crystal  symmetry  case  theory  remark  result
alpha-quartz SiO2  P3221  Te on O's site, net spin 2 μB at charge +2 and 1 μB at charge +1, in a metastable form at charge +1  DFT (r2SCAN)  -  mass-weighted displacement ΔQ between the charge states (+2/+1) 7.53 amu^½ Å; largest displacement of an atom between the charge states (+2/+1) 1.03 Å
thermal ALD of Rh on Rh(211) from Rh(CH2CHCHCH2)Cp, then HCOOH  -  doses: 10 Pa for 2 s then 100 Pa for 10 s, with 5 s purges  a mean-field microkinetic model on rev-vdW-DF2 (worse than guessing on published processes)  this model missed its lab check; every site acts as a step edge in the model; the precursor already loosens a ligand as it lands; the model has no sink for the precursor's carbon, so any that stays limits growth; rests on which adsorbates are assumed to crowd each other; the precursor may go on decomposing, so the real window may end far lower; the film may be impure; near this end, the cycles swing, perhaps falsely, and their mean is taken  lowest temperature of the ALD window (scanned from 50 to 400 °C) 350 °C
wurtzite Ga0.75Sc0.25N with Gd on 16.7% of the cation sites  -  stress-free, one quasi-random Ga28Sc12Gd8N48 cell, lowest unconstrained path found for polarization reversal in 48 formula units  DFT (r2SCAN)  not checked against measurements  switching barrier 56.8 meV per formula unit
Al-substituted polar orthorhombic HfO<sub>2</sub> with Al on 18.8% of cation sites and 4.69% of the O sites vacant to compensate it  -  at zero stress, single quasirandom Hf<sub>26</sub>Al<sub>6</sub>O<sub>61</sub> supercell without domain walls, tensor axes: 1 long axis, 3 along P (P = 0 in fluorite)  DFT (LDA)  not checked against measurements; the polar phase is strongly distorted  piezoelectric constant e33 -2.03 C/m²; piezoelectric constant e31 -0.92 C/m²; piezoelectric constant e32 -0.78 C/m²; piezoelectric constant e15 -0.09 C/m²; piezoelectric constant e24 0.62 C/m²
Pt4 cluster on Ru(0001)  -  unreacted on the surface  RPBE  the same calculation in r2SCAN+rVV10 missed its lab check; a larger cell may hold a lower, longer shape  energy of the heaped or upright form less the flat-lying form 0.92 eV
precursor complex for the gas-phase RhCl3 + SiCl2 → Rh(SiCl3)Cl2 insertion  -  singlet spin state  ωB97M-V//ωB97X-D3(BJ)  not checked against measurements; a ground state's spin is unsure  enthalpy at 298 K relative to the separated reactants -133.6 kJ/mol
amorphous indium gallium zinc oxide with an atomic ratio of In:Ga:Zn = 1:2:1  -  O atom (bonded to 2 In and 1 Ga at 1.93 to 2.04 Å), quenched structure 3, no defects  r²SCAN with semicore states  such values missed their lab check; a learned potential made the glass; the sign means little, as η is near 1  quadrupole coupling C_Q of ¹⁷O 6.03 MHz
gas-phase abstraction Ru(dmbd)(CO)3 + NH2 → Ru(CH3C(CH2)C(CH2)CH2)(CO)3 + NH3  -  dmbd: 2,3-dimethylbutadiene  transition-state theory with Eckart tunneling on ωB97M-V//ωB97X-D3(BJ)  not checked against measurements  log10 of the reaction probability per collision (100 °C, high-pressure limit) -7.4; log10 of the reaction probability per collision (200 °C, high-pressure limit) -6.9; log10 of the reaction probability per collision (300 °C, high-pressure limit) -6.5; log10 of the reaction probability per collision (400 °C, high-pressure limit) -6.2
hydroxylated α-Al<sub>2</sub>O<sub>3</sub>(0001) with 15.3 bridging OH/nm²  -  reaction O-H* + SiMe3(NEt2) → O-SiMe3* + HNEt2 (first ligand exchange), lateral cell area of 1.37 nm²  r²SCAN+rVV10  -  zero-point correction to the activation barrier (from the adsorbed state) -0.01 eV; zero-point correction to the transition-state energy (relative to the separated reactants) -0.02 eV; zero-point correction to the adsorption energy before reaction -0.01 eV; zero-point correction to the reaction energy (from the separated reactants to the separated products) 0.01 eV
gaseous SnF4(CO)⁻  -  doublet, in loosely held pieces, anion of: carbonyltetrafluorotin  ωB97X-D3(BJ)  -  shortest Sn-F distance 1.951 Å; Sn-C distance 3.909 Å
gas-phase dissociative electron attachment e⁻ + SnH2(OMe) → SnH2⁻ + OCH3  -  -  PBE0-D3(BJ)//ωB97X-D3(BJ)  not checked against measurements  thermochemical threshold energy at 0 K 0.86 eV
InGaZnO<sub>4</sub>  P2/m, No. 10  fluorine interstitial complexed with magnesium replacing zinc, Ga and Zn ordered in rows, charge 0, spin 1/2, about C1 symmetry, nucleus: Ga with 5 O at 1.88 to 2.12 Å, 3.55 Å from the atom with the most spin  hybrid DFT (HSE06)  a lower, rearranged state exists; the isotropic part lacks core polarization  isotropic ⁶⁹Ga hyperfine coupling a -35.3 MHz; axial ⁶⁹Ga hyperfine coupling b (A∥ = a + 2b) 2.75 MHz
SiH<sub>3</sub>SiHSiH<sub>3</sub>* → SiH<sub>3</sub>SiH* + SiH<sub>3</sub>* on the Si-terminated (10-11) surface of hexagonal MoSi<sub>2</sub>  -  -  RPBE//rev-vdW-DF2  a lower path, on which other bonds change too, may exist; the barrier may be far too high, as the path may not begin at the reactant's lowest pose  activation barrier from the adsorbed reactant 0.46 eV
Mo_S–V_S complex with both defects in the same S plane of free-standing monolayer 2H-MoS<sub>2</sub>  -  -  hybrid DFT (HSE06)  not checked against measurements  formation energy when neutral (from bcc Mo and α-S) 7.49 eV; formation energy when neutral (Mo-rich) 4.57 eV; formation energy when neutral (S-rich) 10.41 eV
gaseous COBr2  -  name: carbonyl bromide  ωB97M-V without VV10//ωB97X-D3(BJ)  -  dipole moment 1.31 D
the gas-phase dissociative electron attachment e⁻ + PH2(SiH3) → PH2⁻ + SiH3  -  -  B2GP-PLYP-D3(BJ)//ωB97X-D3(BJ)  not checked against measurements  thermochemical threshold energy at 0 K 1.85 eV